First-principles data

a-InGaZnO4 at a low density of 4.75 g/cm³, O atom (bonded to 3 In; 3.95 Å from the defect) at an O vacancy holding two H (charge +2; as one H on metal and a hydroxyl; the missing O was bonded to 1 Ga and 2 Zn; nearest metals Ga at 1.8 Å, Zn at 2.5 Å, Zn at 2.8 Å, In at 3.1 Å and Ga at 3.7 Å)
functional: DFT (r2SCAN)
remark: such values missed their lab check; a learned potential made the glass
nuclear quadrupole coupling constant C_Q of ¹⁷O: 4.83 MHz
quadrupolar asymmetry parameter ηQ: 0.15

SiClF on the Ni/Si-terminated (111) surface of NiSi
functional: RPBE//rev-vdW-DF2
remark: the same calculation in rev-vdW-DF2 missed its lab check; some starts fell apart, so it may be short-lived
E_f (vs. HF(g), SiH4(g), HCl(g), H2(g)): -2.22 eV

pristine W(110), reaction [C5H7O2]* + Mo(NMe2)4 → NMe2* + [C5H7O2]Mo(NMe2)3* (Mo(NMe2)4 = tetrakis(dimethylamido)molybdenum) at a full inhibitor layer of acetylacetone (enol) (bound by Hacac → C5H7O2* + ½ H2; 2.7 per nm²), less one molecule per cell,, 1.48 nm² periodic slab, gas held at 10 Pa
functional: transition-state theory on rev-vdW-DF2//r2SCAN+rVV10
remark: not checked against measurements; from a constrained structure, not a true saddle; its electronic state is in doubt; with estimated vibrations
log10 of the site-normalised net rate (s⁻¹) at 150 °C, parallel reactions not considered: -25.7
log10 of the site-normalised net rate (s⁻¹) at 250 °C, parallel reactions not considered: -22.0
log10 of the site-normalised net rate (s⁻¹) at 350 °C, parallel reactions not considered: -19.4

T-phase (P42/nmc) HfO2 (100) film with 8 layers of metal ions and vacuum on both sides, indexed in a 3.6 × 3.6 × 5.2 Å basis, double-sided HF adsorption, 1 per side per 37 Å² cell
functional: r2SCAN+rVV10
remark: not checked against measurements; it may have no barrier to the lower form; only metastable
average bond length of surface F bonded to 1 cation: 1.93 Å
mean net atomic charge from Bader analysis for surface fluorine bound to 1 cation: -0.72 e
mean cation–O bond length for 3-coordinate O at the surface: 2.09 Å
mean net Bader charge of surface O coordinated to 3 metal atoms: -1.30 e
average bond length of surface OH bridging 2 metal atoms: 2.21 Å
mean Bader charge of surface μ_2-OH: -0.69 e

bare Si(001) slab with the (2×1) reconstruction, band of the symmetric Si-Cl stretch of Cl bonded to Si (one mode per cell) at the reacting site after the step SiH2Cl2(g) → SiHCl2* + H* (at the two atoms of one dimer (bare Si and bare Ge)), 2.4 nm² per periodic cell
functional: DFT (PBEsol)
remark: the product may have lower forms
harmonic frequency ω: 511 cm-1

gas-phase reaction SiF3(OSiH3) → SiF3 + OSiH3
functional: PBE0-D3(BJ)
Si-L bond length in the reactant (L = leaving ligand, bound through O): 1.584 Å
total Wiberg-Mayer bond order to the leaving ligand: 0.83
reciprocal of the compliance constant of the bond that breaks: 582 N/m
q_Bader(LG), reactant (LG = leaving group): -0.80 e
electronic dissociation energy to unrelaxed fragments: 588 kJ mol⁻¹

W in place of one Ru atom in the top plane of the stepped Ru(10-15) surface
functional: RPBE on rescaled rev-vdW-DF2 geometries
remark: the same calculation in rev-vdW-DF2 missed its lab check on pure metals
reaction energy ΔE for host + W(s) → W-substituted host + Ru(s): 0.10 eV
ΔE_seg (this site minus the equivalent site at 3.9 Å depth): 0.45 eV

fcc lithium metal
functional: PBEsol + Boltzmann transport
carrier mean free path of the electrons at 295 K, as the ρλ product over the electron-phonon resistivity: 9.69 nm
current-weighted electron MFP at 295 K: 10.5 nm

bare C54 TiSi2(001) surface, reaction Ru(tmm)(CO)3 → Ru(tmm)(CO)2* + CO* (with further changes of bonds; Ru(tmm)(CO)3 = tricarbonyl(trimethylenemethane)ruthenium), 1.57 nm² periodic slab, gas held at 10 Pa
functional: transition-state theory on optB88-vdW//r2SCAN+rVV10
remark: r2SCAN+rVV10 missed its lab check on sticking probabilities; a higher saddle may lie on the way; other bonds change too; the slab has a lower form; with estimated vibrations
base-10 logarithm of the unimolecular rate constant from the adsorbed state in s⁻¹ at 250 °C: 9.3

a-SiO2, reaction Si-O + H2 → Si-H + H-O of one molecule with one Si-O bond, for one 1.64 Å Si–O bond selected for low product energy, attacked Si coordinated by 4 O, leaving O by 2 Si, Si–O–Si angle 157°
functional: PBE0-D3(BJ) on r2SCAN+rVV10 geometries
remark: barely checked against measurements; a learned potential made the glass; probably about 0.2 eV too low, to judge by coupled cluster on molecules
saddle-point energy (isolated molecule + pristine glass taken as zero): 2.25 eV
activation energy Ea from the lowest-energy pre-reaction state at the bond: 2.17 eV

bare Si0.5Ge0.5(100) in the p(2×2) buckled-dimer reconstruction, GeH4 adsorbed, 1.22 nm² periodic slab, gas held at 10 Pa
functional: transition-state theory on HSE06-D3(BJ)//r2SCAN+rVV10
remark: not checked against measurements; one random arrangement of the alloy
log10 of the equilibrium fractional coverage by the intact molecule at 250 °C, ignoring reactions: -5.4

α-Al2O3 (space group R-3c), Sb on Al's site, charge -3, spin 1/2, about C1 symmetry, nucleus: O with 3 Al at 1.80 to 1.86 Å and 1 Sb at 2.12 Å, 2.12 Å from the atom with the most spin
functional: hybrid DFT (HSE06)
remark: this charge is never the stable one
¹⁷O isotropic hyperfine coupling constant: -63.0 MHz
¹⁷O dipolar hyperfine coupling T (A∥ = a_iso + 2T): -10.8 MHz
nuclear quadrupole coupling constant of ¹⁷O: -1.85 MHz
electric field gradient asymmetry parameter: 0.55
atomic spin population (Voronoi partitioning): 0.078 electrons
PAW-sphere s spin population of the atom: 0.007 electrons

2H-MoSe2 (P63/mmc) with As on 1.56% of the Se sites (5.0×10²⁰ cm⁻³), bulk layered crystal, periodic array of neutral dopants, at the undoped r2SCAN+rVV10 lattice, no spin-orbit coupling
functional: LAK on r2SCAN+rVV10 geometries
remark: not checked against measurements
Fermi level position below the VBM in a rigid-band model of the undoped host with the same number of holes: 0.244 eV
g(EF) of the undoped host in the rigid-band model at equal hole concentration: 3.2e+21 per eV per cm³

La2C3 (space group I-43d), r2SCAN structure
functional: r2SCAN + Boltzmann transport with a constant mean free path
remark: not checked against measurements
three-axis average of the transverse orbital MR at a field-mean free path product of 100 T nm: 3.3 %
three-axis average of the transverse orbital MR at a field-mean free path product of 1000 T nm: 78 %
orbital contribution to the longitudinal magnetoresistance at Bλ = 100 T nm, averaged over x, y and z: 1.4 %
orbital contribution to the longitudinal magnetoresistance at Bλ = 1000 T nm, averaged over x, y and z: 20 %

an isolated pair of neutral Cl and I atoms, lowest electronic state found, head-on collision, by centre-of-mass energy
functional: scalar-relativistic CCSD(T)
remark: not checked against measurements
turning-point distance for a collision energy of 1 eV: 1.873 Å
turning-point distance for a collision energy of 3 eV: 1.792 Å
turning-point distance for a collision energy of 10 eV: 1.628 Å
turning-point distance for a collision energy of 30 eV: 1.415 Å
turning-point distance for a collision energy of 100 eV: 1.131 Å
turning-point distance for a collision energy of 300 eV: 0.848 Å

reaction TiCp2* → Ti(cyclo[CCHCHCHCH])(Cp)* + H* on N/Ti-terminated TiN(100)
functional: harmonic transition-state theory on r2SCAN+rVV10//rev-vdW-DF2
remark: the same calculation in rev-vdW-DF2 missed its lab check on barriers
log10 of the forward rate constant in s⁻¹ at 200 °C: 7.1
log10 of the forward rate constant in s⁻¹ at 300 °C: 8.1
log10 of the forward rate constant in s⁻¹ at 400 °C: 8.8
log10 of the reverse rate constant in s⁻¹ at 300 °C, per site at unit coverages: 7.3

reaction MoH2Cp2* + O* → MoH2(cyclo[CCHCHCHCH])(Cp)* + OH* on Mo(111)
functional: rev-vdW-DF2
TS C···H distance (bond cleavage): 1.45 Å
forming H-O bond distance at the TS: 1.25 Å
imaginary frequency of the transition state (magnitude, rigid slab): 1411 cm-1
net QTAIM charge on the adsorbate in the transition state: -2.43 e
zero-point energy correction to the forward activation energy: -0.17 eV

orthorhombic CuS (space group Cmcm), r2SCAN structure, axes a < b < c
functional: PBEsol + Boltzmann transport with a constant relaxation time
remark: the same calculation in r2SCAN missed its lab check on Hall coefficients for a constant mean free path; so anisotropic that a polycrystal's value can lie far from the mean
295 K ordinary Hall coeff. (low field, B along a, − for electrons, + for holes): 2.63 ×10⁻¹⁰ m³/C
normal Hall coefficient at 295 K (low field along b, negative for n-type conduction): 3.92 ×10⁻¹⁰ m³/C
initial slope dρ_H/dB of the ordinary Hall resistivity at 295 K for B ∥ c (negative if electron-like): 6.61 ×10⁻¹⁰ m³/C
directional mean of the ordinary Hall coefficient for ωcτ ≪ 1 at 295 K (RH < 0 for electrons): 4.38 ×10⁻¹⁰ m³/C

scandium trialuminide (space group Pm-3m, #221), suspended 0.93 nm diameter [111]-oriented nanowire, wire stoichiometry Al21Sc7, 28 atoms in the 1D unit cell, temperature 300 K, axial current flow
functional: PBEsol on rescaled r2SCAN geometries
remark: not checked against measurements; the k-mesh may miscount a channel; run without spin, though it may be magnetic
ballistic conductance Gb: 2.34 G₀
Sharvin conductance per unit area: 0.271 ×10¹⁵ S/m²
bulk-normalized ballistic conductance per area: 0.493
ratio of electrical conductivity to that of the bulk for a common constant relaxation time: 0.141

β-Si3N4(0001) with 6.0 NH2 and 6.0 NH per nm², reaction N-H* + SiI4 → N-SiI3* + HI (first ligand exchange), 1.50 nm² cell
functional: transition-state theory on RPBE//r2SCAN+rVV10
remark: r2SCAN+rVV10 missed its lab check on barriers; a lower path may exist
log10 of the reaction rate per free site in s⁻¹ from the gas at 1 Torr and 100 °C: -27.0
log10 of the reaction rate per free site in s⁻¹ from the gas at 1 Torr and 200 °C: -21.5
log10 of the reaction rate per free site in s⁻¹ from the gas at 1 Torr and 300 °C: -17.9
log10 of the reaction rate per free site in s⁻¹ from the gas at 1 Torr and 400 °C: -15.3

bond scission of adsorbed CH3CH2CH2C that gives CH3CH2CHC* and H* on rhodium (211)
functional: rev-vdW-DF2
remark: this method missed its lab check
energy barrier for the surface reaction from the adsorbed initial state: 0.55 eV

splitting of CCH2CH2CCCH2CHC* into co-products CH2CCCH2CHC* and CH2C* on the (211) face of iridium
functional: rev-vdW-DF2
length of the breaking C-C bond at the TS: 2.58 Å
imaginary frequency of the transition state (magnitude, rigid slab): 340 cm-1
net QTAIM charge on the adsorbate in the transition state: -0.83 e
zero-point energy correction to the forward activation energy: -0.15 eV

Hf(MeCp)2Me(OMe) adsorbed on bare Cu2O(111), coverage 0.81 per nm², reacted: split into HfC13H17O (on O) and CH3 (on Cu), 1 Hf-C bond opened
functional: rev-vdW-DF2//r2SCAN+rVV10
remark: not checked against measurements; other products may be lower
E_ads for reactive adsorption from the gas phase (negative if exothermic): -2.24 eV

Nb2C (space group Pnma), r2SCAN structure, axes b < c < a
functional: DFT (r2SCAN)
Fermi velocity averaged over the Fermi surface: 4.05 ×10⁵ m/s

gaseous S(NMe2)
functional: PBE0-D3(BJ)
d(S-N), centre to ligand: 1.632 Å
IAO net atomic charge on the central sulfur atom: -0.05 e
net Bader charge on the S center: 0.31 e

O dangling bond (backed by one Si) near the interface of SiO2 on the polar faces of 4H-SiC, depth 3.3 Å in a-SiO2 from interface 1, on Si-face 4H-SiC (0001)
functional: hybrid DFT (HSE06)
remark: one site in one model
total spin magnetic moment (q = 0): 1 Bohr magnetons
nearest-neighbour distance of the O atom (O–Si), q = 0: 1.647 Å
atomic charge of O in the intrinsic atomic orbital basis, charge state 0: -0.49 e
Hirshfeld spin on the main spin-bearing atom, O, q = 0: 0.87 Bohr magnetons

gaseous InMe(iBu), name: isobutyl(methyl)indium
functional: ωB97M-V without VV10//ωB97X-D3(BJ)
dipole moment: 0.63 D

bare Co(0001), C atom (in C6H15NSi; bonded to H, N and 2 C; one of 2 alike) of reacted SiH3(NiPr2) (split into C6H15NSi (on Co) and 2 × H (on Co)), coverage 1.19 per nm²
functional: RPBE ΔSCF on r2SCAN+rVV10 geometries
remark: its lab check passed, but had no case like this; other products may be lower; the hole is probably overscreened in this small cell
C 1s core-level binding energy relative to EF (calibrated against one experimental peak): 286.01 eV

transition state 1 of the Si(OSiH3)(OH)2-OSiH3 + NH2O⁻ reaction in water (Si–O scission, cluster model of SiO2), 3 further explicit waters, etchant at 1 mol/L, associative path; at this point: Si-O forms
functional: ωB97M-V/SMD//B3LYP-D4
Wiberg bond order between the central Si and the leaving O: 0.68
IAO net charge q(Si) of the central atom: 1.88 e
intrinsic atomic orbital (IAO) charge of the departing oxygen: -1.02 e
Wiberg bond index (WBI) for the incipient Si–O bond: 0.19

gaseous Ge(OH)4⁻, doublet, anion of: tetrahydroxygermane
functional: ωB97X-D3(BJ)
smallest germanium–oxygen internuclear separation (central atom to ligand): 1.837 Å
longest center-to-ligand Ge–O distance: 1.919 Å
minimum O-Ge-O angle: 91 °
maximum O-Ge-O angle: 175 °

rutile cell of 8 TiO2 formula units with 1 Ti replaced with Mg and 1 O atom removed, minimum-energy configuration among those examined, no residual stress, sp. gr. Cm, rutile parent-cell axes (a ≤ b)
functional: r2SCAN+rVV10
remark: this method missed its lab check; undoped rutile TiO2 comes out much too soft
soft-mode frequency along the a axis: 90 cm-1
b-axis soft-mode frequency: 90 cm-1
c-axis soft-mode frequency: 116 cm-1
fraction of the a-axis ionic permittivity due to the soft mode: 0.12
Δε_soft/ε_ion along b: 0.12
soft-mode fraction of the ionic dielectric constant along c: 0.30

the gas-phase reaction SiPh(OMe)3 + H2O → SiPh(OH)(OMe)2 + MeOH
functional: ωB97M(2)//PBE0-D3(BJ)
remark: not checked against measurements
heat of reaction at 298 K (ΔH, negative if exothermic): 4.2 kJ mol⁻¹